Compound; Space group; Case; Method; Result
orthorhombic ordered Mg1.5Zn4.5Al; Immm; (010) surface, slab thickness = 9.5 Å; DFT (r2SCAN); "average nearest-neighbor distance 2.626 Å; slab thickness between the outermost nuclei 8.419 Å; smallest interatomic separation 2.528 Å"
orthorhombic Cu2SiSeTe2; Cmc21; (010) surface, slab thickness = 7.0 Å; DFT (r2SCAN); "average nearest-neighbor distance 2.413 Å; slab thickness between the outermost nuclei 4.110 Å; smallest interatomic separation 2.240 Å"
orthorhombic MgCdSSe; Pmc21; (010) surface, slab thickness = 7.2 Å; hybrid DFT (HSE06); "average nearest-neighbor distance 2.521 Å; slab thickness between the outermost nuclei 5.182 Å; smallest interatomic separation 2.517 Å"
Mn2AuN; R-3m; (11-20) surface, 7.2 Å film; DFT-PBEsol; "average nearest-neighbor distance 2.085 Å; slab thickness between the outermost nuclei 5.727 Å; smallest interatomic separation 1.845 Å"
tetragonal BaZn2Si2; I4/mmm; (100) surface, slab thickness = 4.4 Å; DFT (r2SCAN); "average nearest-neighbor distance 2.615 Å; slab thickness between the outermost nuclei 2.807 Å; smallest interatomic separation 2.373 Å"
orthorhombic BaSrZnP2; Cmc21; (100) surface, slab thickness = 8.5 Å; DFT (r2SCAN); "average nearest-neighbor distance 2.612 Å; slab thickness between the outermost nuclei 6.635 Å; smallest interatomic separation 2.316 Å"
IrGeSe; P21; (001) surface, 14.2 Å film; DFT (r2SCAN); "average nearest-neighbor distance 2.416 Å; slab thickness between the outermost nuclei 12.88 Å; smallest interatomic separation 2.318 Å"
RuIr; P-3m1; (10-10) surface, 4.7 Å film; DFT (r2SCAN); "average nearest-neighbor distance 2.606 Å; slab thickness between the outermost nuclei 2.835 Å; smallest interatomic separation 2.586 Å"
tetragonal Ti3CoPd2; P4/mmm; (110) surface, slab thickness = 7.9 Å; DFT-PBEsol; "average nearest-neighbor distance 2.575 Å; slab thickness between the outermost nuclei 6.197 Å; smallest interatomic separation 2.394 Å"
Mg3N2; R-3c; (11-20) surface, 8.1 Å film; hybrid DFT (HSE06); "average nearest-neighbor distance 2.034 Å; slab thickness between the outermost nuclei 7.085 Å; smallest interatomic separation 1.938 Å"
Y5P4S; -; (100) film, ~9 Å thick ({310} of the parent cubic lattice), outermost Y replaced by Sc; DFT-PBEsol; "average nearest-neighbor distance 2.655 Å; distance between the outermost atomic planes 7.950 Å; first-neighbor distance from a substitutional site to the film's host atoms 2.501 Å"
orthorhombic AlBiO4; Cmmm; (100) surface, slab thickness = 9.7 Å; DFT (r2SCAN); "average nearest-neighbor distance 1.934 Å; slab thickness between the outermost nuclei 8.772 Å; smallest interatomic separation 1.839 Å"
VIr3; Pm-3m; (311) surface, 4.6 Å film; DFT (r2SCAN); "average nearest-neighbor distance 2.514 Å; slab thickness between the outermost nuclei 3.404 Å; smallest interatomic separation 2.371 Å"
monoclinic SrY2F8; C2; (001) surface, slab thickness = 10.3 Å; hybrid DFT (HSE06); "average nearest-neighbor distance 2.214 Å; slab thickness between the outermost nuclei 9.913 Å; smallest interatomic separation 2.100 Å"
RbVCl6; C2/m; (010) surface, 6.9 Å film; DFT (r2SCAN); "average nearest-neighbor distance 2.395 Å; slab thickness between the outermost nuclei 6.806 Å; smallest interatomic separation 2.230 Å"
monoclinic Sc2MnFeCGe2; Cm; (010) surface, slab thickness = 7.3 Å; DFT-PBEsol; "average nearest-neighbor distance 2.078 Å; slab thickness between the outermost nuclei 5.937 Å; smallest interatomic separation 1.767 Å"